Computed values

formula & space group & system & theory & remark & net spin moment of the cell [μB] & largest spin moment on one atom [μB] \\
\hline
Mg2BeZn2S5 & R3m & As substituting for S (As_S) (next to 1 Be and 3 Zn), 1-in-20 replacement & LDA & doubtful: the moment doesn't fit the electron count, so bands are partly filled on this k-mesh & 0.555 & 0.237 \\